formula  method  remark  formation energy w.r.t. Al(s) + CH₄(g) + H₂(g) [eV]
AlH(EtCp) adsorbed on Al/Ru-terminated RuAl(110)  rev-vdW-DF2  this method missed its lab check; an adsorbate's ring lies on the surface, and has nearly left its metal; some starts fell apart, so it may be short-lived  3.99